Simulation summary

Formula, Space group, Method, Remark, Result
tetragonal HfNi9Si2 (hafnium nickel silicide), P4/mmm, r2SCAN meta-GGA, -, ε2 at 3 eV excluding the intraband (Drude) term 13; ε2 at 5 eV excluding the intraband (Drude) term 8.9
trigonal Rb9Au3O2 (rubidium gold oxide), P-3m1, r2SCAN meta-GGA, -, E_f -0.58 eV atom⁻¹
HfNbCAs, P63mc, r2SCAN meta-GGA, -, optical reflectivity R at 450 nm 42 %; optical reflectivity R at 550 nm 46 %; optical reflectivity R at 633 nm 51 %; optical reflectivity R at 650 nm 53 %
MgFeSi2O6, C2/c, r2SCAN+U, -, highest spin moment in any atom-centred sphere 3.47 μB
Ce2FeO2S2, C2/m, r2SCAN meta-GGA, -, average Bader volume per Ce atom 18.6 Å3; average Bader volume per Fe atom 11.0 Å3; average Bader volume per O atom 12.3 Å3; average Bader volume per S atom 26.5 Å3
cubic PrCu2In intermetallic, Fm-3m, r2SCAN meta-GGA, "metallic, and in good metals electrons carry most of the heat", "B/G 2.76; longitudinal acoustic velocity 3.92 km/s; shear wave velocity 1.94 km/s; Debye velocity 2.18 km/s; Debye characteristic temperature 241 K; κL,min 0.60 W/(m K)"
hexagonal titanium monoxide (TiO), P-6m2, r2SCAN+U, -, ratio of absorption cross-section to particle volume for a small sphere suspended in water at wavelengths of 400 to 700 nm 9.9 μm²/μm³; ratio of absorption cross-section to particle volume for a small sphere suspended in water at wavelengths of 700 to 1350 nm 1.9 μm²/μm³
orthorhombic Rb2Rh3S4 (rubidium rhodium sulfide), Fmmm, r2SCAN meta-GGA, -, G 14.6 GPa; Young's modulus 37.3 GPa; Poisson ratio 0.28; density ρ 4.66 g cm⁻³; bulk modulus under hydrostatic loading 22.9 GPa; universal elastic anisotropy (AU) 2.8
monoclinic C5H8N2, P21/c, r2SCAN+rVV10, -, C46 -1.1 GPa
tetragonal CoPd4Cu intermetallic, P4/mmm, r2SCAN meta-GGA, -, d ln M/d ln V -0.40; bulk modulus under hydrostatic loading 169 GPa
orthorhombic CaIrGa intermetallic, Pnma, r2SCAN meta-GGA, -, zz component of the Ca electric-field-gradient tensor in its principal axis system -1.37 ×10²¹ V/m²; η of the EFG at Ca 0.70; size of the Ca NMR quadrupolar coupling CQ 1.35 MHz; position of the highest-frequency peak in the calcium NQR spectrum 0.275 MHz; zz component of the Ga electric-field-gradient tensor in its principal axis system 4.92 ×10²¹ V/m²; η of the EFG at Ga 0.47
orthorhombic PdSc6S4 (palladium scandium sulfide), Cmcm, r2SCAN meta-GGA, -, (ρλ)_max (worst transport axis) 37.6 ×10⁻¹⁶ Ω m²